formula  symmetry  theory  remark  formation enthalpy [eV/atom]
tetragonal Ca-Mg-Y-Zn compound CaMgYZn  #99  r2SCAN+SOC  doubtful: it includes the strain energy of another functional's geometry  -0.21
orthorhombic Ru-Ta-Mo-Ni compound Ru6Ta5MoNi4  #42  DFT (PBEsol)  -  -0.04
orthorhombic AgGa2AsSeS  #20  DFT (r2SCAN)  -  -0.52
trigonal beryllium zinc telluride BeZnTe2  #156  MACE-MPA-0 (machine-learned potential)  -  -0.41
ErMn2Si2  I4/mmm  PET-OMat-S (machine-learned potential)  -  -0.65
hexagonal ordered Hf0.5Ti0.5Te  #189  DFT (LDA)  doubtful: it includes the strain energy of another functional's geometry  -0.73
orthorhombic V3SiC  #62  vdW-DF3-opt2  doubtful: it includes the strain energy of another functional's geometry  -0.63
orthorhombic zirconium nitride Zr4N  #64  DFT (LDA)  doubtful: it includes the strain energy of another functional's geometry  -0.97
tetragonal copper zirconium phosphide CuZrP2  #129  DFT (LDA)  doubtful: it includes the strain energy of another functional's geometry  -0.87
monoclinic Ni-Cu-Al-In compound Ni2Cu3Al2In3  #8  MACE-MPA-0 (machine-learned potential)  -  -0.16
orthorhombic La-Pd-Ga compound La3Pd4Ga4  #71  optB88-vdW  doubtful: it includes the strain energy of another functional's geometry  -0.80
orthorhombic Au-Ag-Zn compound AuAg5Zn6  #65  hybrid DFT (HSE06)  doubtful: it includes the strain energy of another functional's geometry  -0.10
monoclinic Mg-Y-Co compound Mg3Y4Co2  #10  PET-OMat-S (machine-learned potential)  -  -0.18
rhombohedral Ba-Ca-Mg-Sn compound BaCa2Mg2Sn2  #166  DFT (r2SCAN)  -  -0.55
orthorhombic Li-Cu-Ag-Zn compound LiCu3AgZn4  #44  DFT (LDA)  doubtful: it includes the strain energy of another functional's geometry  -0.08
orthorhombic Nb-Co compound NbCo5  #65  DFT (r2SCAN)  -  0.01
monoclinic Cd3Zn3S2Te2Se2  #6  PET-OMAD-S (machine-learned potential)  -  -0.54
tetragonal Ti-Rh-Al compound TiRh2Al3  #123  DFT (r2SCAN)  -  -0.91
orthorhombic francium palladium telluride Fr2Pd3Te4  #69  DFT (PBEsol)  -  -0.62
Sc3C  R-3m  r2SCAN+rVV10  doubtful: it includes the strain energy of another functional's geometry  -0.39
monoclinic indium hafnium zirconium nitride InHf3Zr2N4  #8  DFT (r2SCAN)  -  -1.04
tetragonal barium strontium gold oxide BaSr4Au2O8  #139  DFT (LDA)  doubtful: it includes the strain energy of another functional's geometry  -2.36
MgTl2Cl4  C2/m  DFT (PBEsol)  -  -1.39
monoclinic TaSn3SSe7  #6  MACE-MPA-0 (machine-learned potential)  doubtful: it includes the strain energy of another functional's geometry  -0.46